First-principles data

GaNiSr [C2/m] was studied in DFT-r2SCAN, where its ε″ (interband, 3 eV) equals 7.9 and its ε″ (interband, 5 eV) equals 3.5. Within DFT-r2SCAN, CuNiZrMg [F-43m] is found to have a real part of the dielectric function at 633 nm of 2.4 and an imaginary part of the dielectric function at 633 nm of 16. La2ScPd3Al4 [P-4m2] was studied in DFT-r2SCAN, where its N(E_F) equals 0.78 per eV per atom. Within DFT-HSE06, Ca3Ni6Sb4As2 [Immm] is found to have a calculated E_g (with SOC) of 0.00 eV. Within r2SCAN+SOC, Pt9PdV2 [P4/mmm] is found to have a magnetocrystalline anisotropy energy per unit volume of 3.26 MJ/m³ and an E_MAE of 1.8 meV per magnetic atom. Within DFT-r2SCAN, GaZnCa [P6_3/mmc] is found to have a CIE 1976 lightness of 84, an a* (CIELAB colour) of 0.00, a b* coordinate in CIELAB colour space of 14 and a CIELAB chroma of 14. SnZr2Sc [Cmcm] was studied in DFT-r2SCAN, where its ε″ (interband, 0.5 eV) equals 53, its ε″ (interband, 0.75 eV) equals 53, its ε″ (interband, 1 eV) equals 35, its ε″ (interband, 1.25 eV) equals 35, its ε″ (interband, 1.5 eV) equals 27 and its ε″ (interband, 2 eV) equals 22. PuMnTlSe3 [Cmcm] was studied in r2SCAN+rVV10, where its electron effective mass along the a axis equals 7.2 m0, its m_e* along c equals 8.0 m0 and its electron effective mass m_e* along the b direction equals 17 m0.